Task: estimate the PET-OMat-S (machine-learned potential) result for AgPt7 (No. 225).
Answer: shear modulus (Hill average) 55.54 GPa, Young's modulus (Hill average) 153.9 GPa, elastic constant C11 268.6 GPa, elastic constant C12 201.5 GPa, elastic constant C44 77.79 GPa and Poisson's ratio (Hill average) 0.385

Task: estimate the GGA-PBEsol result for high-temperature WLa2O6.
Answer: mean electron mass 1.41 electron masses

Q: What does revTPSS give for PtCs2Sb2 (No. 63) (remark: doubtful)?
A: The hole mass (harmonic mean over directions) is 1.122 m_e.

Q: What does MS-B86bl give for AlLi7 (No. 2) (on the lattice of Ag7Al)?
A: The density of states within about 0.2 eV of the Fermi level is 0.349 states/eV per atom.